crystal  space group  system  method  remark  E_f [eV]
Ru-Ni-Ag-Al compound Ru₂NiAgAl₆  No. 38  neutral Ni antisite on the Ru site (next to 9 Al, 1 Ni and 4 Ru), 30-atom cell, from the pure elements  r2SCAN+rVV10  -  1.25
Sr₃TiAl₂O₉ (strontium titanium aluminum oxide)  No. 164  neutral O-site vacancy (next to 2 Al), 45-atom cell, from the pure elements  DFT (PBEsol)  -  -0.04
In₅GaP₄Sb₂  No. 8  neutral In-site vacancy (site 1 of 5), 36-atom cell, from the pure elements  DFT (PBEsol)  -  1.58
Ba₄Bi₂O (barium bismuth oxide)  No. 11  neutral Ba-site vacancy (site 3 of 3), 28-atom cell, from the pure elements  MACE-MPA-0 (machine-learned potential)  -  1.95
Hf4AuC2S  P-6m2  neutral Kr interstitial, 32-atom cell, from the pure elements  HSE06 hybrid DFT  doubtful: it includes the strain energy of another functional's geometry  7.46
Hf4CuZn3  P4/mmm  neutral Cu-on-Hf antisite (14-fold site), 32-atom cell, from the pure elements  r2SCAN meta-GGA  -  0.64
SnSi₆ (tin silicide)  No. 12  neutral Si-site vacancy (site 3 of 6), 42-atom cell, Sn-rich  SCAN  doubtful: it includes the strain energy of another functional's geometry  2.37
La₅Y₃Sb₈ (lanthanum yttrium antimonide)  No. 166  neutral La antisite on the Y site, 32-atom cell, from the pure elements  PET-OMat-S (machine-learned potential)  -  -0.17
V₂Fe₃Ge (vanadium iron germanide)  No. 194  neutral vanadium-site vacancy, 36-atom cell, from the pure elements  DFT (PBEsol)  doubtful  2.98
BeHg₂Te₃ (beryllium mercury telluride)  No. 156  neutral Hg-site vacancy (site 1 of 4), 36-atom cell, from the pure elements  r2SCAN+rVV10  doubtful: it includes the strain energy of another functional's geometry  0.93
TiCoGe2  P4/nmm  neutral Ti vacancy, 32-atom cell, from the pure elements  PET-OMAD-S (machine-learned potential)  -  2.87
Sc-Co-Al compound Sc₂Co₃Al  No. 166  neutral B interstitial, 24-atom cell, from the pure elements  DFT (PBEsol)  -  0.14
Ca₂Al₃Si₄ (calcium aluminum silicide)  No. 4  neutral Si self-interstitial, 36-atom cell, from the pure elements  DFT (PBEsol)  -  2.02
KScSeTe  No. 160  neutral Te antisite on the Se site, 28-atom cell, from the pure elements  MS1  doubtful: it includes the strain energy of another functional's geometry  0.89
Ba2As  Fm-3m  neutral Ba vacancy, 24-atom cell, As-rich  r2SCAN+SOC  doubtful: it includes the strain energy of another functional's geometry  -0.88
Ta6CoC3S6  C2/m  neutral Ta vacancy (6-fold site), 32-atom cell, from the pure elements  HSE06 hybrid DFT  doubtful: it includes the strain energy of another functional's geometry  5.04
ScGaO₃ (scandium gallium oxide)  No. 146  neutral Ga antisite on the Sc site (site 1 of 2), 40-atom cell, from the pure elements  DFT (PBEsol)  -  3.93
W₃MoGeSi₇  No. 44  neutral W antisite on the Si site (site 1 of 5), 36-atom cell, from the pure elements  PET-OMat-S (machine-learned potential)  -  2.81
Si₁₅C  No. 35  neutral Cu interstitial, 32-atom cell, Si-rich  SevenNet-l3i5 (machine-learned potential)  -  0.76
CsAuI4O12  C2  neutral I vacancy (site 2 of 2), 36-atom cell, from the pure elements  HSE06 hybrid DFT  doubtful: it includes the strain energy of another functional's geometry  2.58
SnGeSe₄  No. 112  neutral Sn antisite on the Ge site, 24-atom cell, from the pure elements  SevenNet-0+D3(BJ) (machine-learned potential)  doubtful: it relaxed to a cell whose proportions differ from the given one's by over 8%  -0.11
YSc₃In₃N₇ (yttrium scandium indium nitride)  No. 8  neutral Y antisite on the Sc site (site 2 of 3), 42-atom cell, from the pure elements  r2SCAN+D3(BJ)-ATM  -  0.44
Sr-Zn-Al compound Sr₃Zn₃Al  No. 2  neutral Sr-site vacancy (15-fold site), 28-atom cell, from the pure elements  r2SCAN meta-GGA  -  2.13
In₄GaAl₂As₇ (indium gallium aluminum arsenide)  No. 160  neutral As-site vacancy (site 2 of 7), 42-atom cell, from the pure elements  MS-B86bl  doubtful: it includes the strain energy of another functional's geometry  2.75
Mg3Rh3Ge  R-3m  neutral Mg vacancy, 28-atom cell, from the pure elements  HSE06 hybrid DFT  doubtful: it includes the strain energy of another functional's geometry  2.77
Al₆BP₇  No. 160  neutral P self-interstitial, 42-atom cell, from the pure elements  DFT-LDA  doubtful: it includes the strain energy of another functional's geometry  -0.21
Ba-Rh-Pt-Ag compound Ba₈RhPtAg₂  No. 10  neutral Rh antisite on the Ag site, 24-atom cell, from the pure elements  r2SCAN+SOC  doubtful: it includes the strain energy of another functional's geometry  -0.02
Cd₄Hg₂SSe₅  No. 146  neutral Hg-site vacancy (site 2 of 2), 24-atom cell, from the pure elements  r2SCAN meta-GGA  -  2.69
Ti4Fe3Pd  P4/mmm  neutral Pd vacancy, 32-atom cell, from the pure elements  r2SCAN+rVV10  doubtful: it includes the strain energy of another functional's geometry  2.28
Sc2VRh5B2  P4/mbm  neutral Rh vacancy (4-fold site), 40-atom cell, from the pure elements  DFT-LDA  doubtful: it includes the strain energy of another functional's geometry  2.91
La₂Au₄Ga₃Sb (lanthanum gold gallium antimonide)  No. 115  neutral Ga antisite on the Au site (site 2 of 3), 30-atom cell, from the pure elements  HSE06 hybrid DFT  doubtful: it includes the strain energy of another functional's geometry  -0.01
Sc2IrCu  P4/mmm  neutral Sc-on-Ir antisite, 32-atom cell, from the pure elements  optB88-vdW  doubtful: it includes the strain energy of another functional's geometry  3.22